First-principles data

According to r2SCAN+rVV10, the ligand transfer F* + BCl3 → Cl* + BFCl2, which hands Cl to a top Mg atom (originally bonded to 5 F) on MgF2(110) (1.58 nm² cell) (remark: the ligand ends on another atom) has a Cl-Mg distance in the product between the atoms that were meant to bond of 3.78 Å.